First-principles data

| formula | case | functional | remark | result |
|---|---|---|---|---|
| gas-phase formation of Ti(OH)₂Br₂ and HBr from Ti(OH)Br₃ and H₂O by protonolysis | - | ωB97M-V//ωB97X-D3(BJ) | this method missed its lab check on transition metals' reaction enthalpies | Δ_rH(298 K) 6.9 kJ/mol; Gibbs free energy of reaction at 100 °C and 1 bar 10.6 kJ/mol; Gibbs free energy of reaction at 200 °C and 1 bar 10.8 kJ/mol; Gibbs free energy of reaction at 300 °C and 1 bar 10.7 kJ/mol; Gibbs free energy of reaction at 400 °C and 1 bar 10.4 kJ/mol |
| Ni substituting for Ti at the coincidence interface of C54 TiSi₂(001) with two sheets of graphene | 0.59 nm² of interface per solute atom, supercell of 1:4 surface unit cells, rotated 0.1°, graphene strain -2.8% and -3.4%, cell setting with a shortest and c longest | RPBE+D4 | not checked against measurements; an idealized interface, with no sites tried inside the graphene; its dispersion energy is unsure; its electronic state is unsure | E_seg at the most stable segregation site, relative to a substitutional site in bulk TiSi₂ (negative if bound) -1.10 eV |